Computed values

compound; space group; case; functional; remark; result
ordered Hf0.5Ti0.5O2; No. 47; +2.25% shear deformation between [001] and [100]; DFT (PBEsol); -; "E_strained − E_unstrained 1.841 meV per atom; shear stress τ 2.295 GPa"
zinc-blende InAs; F-43m; +3% biaxial strain in the (110) plane, other dimensions held; GFN1-xTB (tight binding); -; "E_strained − E_unstrained 17.11 meV per atom; mean in-plane stress σ∥ (positive = tensile) 3.044 GPa"
KBSi2O6; No. 19; -; PBE+D3(BJ); -; calculated lowest direct band-gap energy E_dir 5.607 eV
CuSbF2Br2; No. 31; -; PBE+D3(BJ); -; "mass density 5.298 g cm⁻³; average nearest-neighbor distance 2.227 Å; lattice parameter a 3.849 Å; unit-cell edge length b 6.647 Å; c-axis lattice parameter 9.385 Å; mean radius of the first coordination shell around the bromine site 2.430 Å"
GeSi3C3Sn; No. 156; at p = 2 GPa; rev-vdW-DF2; -; D(E) averaged from about 0.4 eV below to about 0.4 eV above EF 0.155 states/eV per atom
GeZrO3; No. 87; -; r²SCAN+rVV10; -; conduction-band effective mass 0.45 m_0
La2Au4CdGe; R-3m; +2.4% biaxial strain in the (10-10) plane; PET-OMat-S (machine-learned potential); -; mean atomic volume 23.9 Å^3/atom
ordered Zn2Ge0.5Si0.5O4; No. 82; +1.2% shear deformation between [001] and [100]; DFT (PBEsol); doubtful; hole effective mass (harmonic mean over directions) 2.774 m_0